{"formula": "CsPrZnTe₃", "sg": "No. 63", "xc": "HSE06", "remark": "4f levels left out", "theoretical minimum direct energy gap [eV]": 2.06, "theoretical band gap including spin-orbit coupling [eV]": 1.80, "experiment": "band gap 2.12 eV (orthorhombic, approximate)"}
{"formula": "24R-SiC", "sg": "No. 160", "xc": "r²SCAN+rVV10", "crystallographic density Dx [g/cm³]": 3.23, "energy relative to competing phases [meV atom⁻¹]": -318, "cohesive energy per atom [eV per atom]": 6.59, "experiment": "SiC (phase not stated): density 3.21 g/cm³ (300 K); SiC (β, F-43m): cohesive energy 6.5 eV per atom"}
{"formula": "KSbO2", "sg": "C2/c", "xc": "the study of doping limits (r²SCAN, against HSE06's band edges)", "EF − EV at the p-type doping limit [eV]": 0.33}
{"formula": "Ti4ZnGa3", "sg": "Fmmm", "case": "(012) surface", "xc": "r²SCAN", "E_vac − EF [eV]": 4.4}
{"formula": "ordered Mg₀.₂Cd₀.₈O", "sg": "No. 82", "xc": "HSE06", "theoretical bandgap energy [eV]": 1.6}
{"formula": "Hf₅Pb₃", "sg": "No. 193", "xc": "r²SCAN", "atomic volume [Å³/atom]": 23}
{"formula": "Y₈Sc₇O₂₀(AsO₄)", "sg": "No. 2", "case": "NM calculation", "xc": "r²SCAN0", "atomic volume [Å³/atom]": 12}
{"formula": "rhombohedral Al₄C₃", "case": "carriers: electrons", "xc": "full matrix elements in PBEsol, on HSE06's bands", "full-matrix-element electron mobility [cm²/Vs]": 290}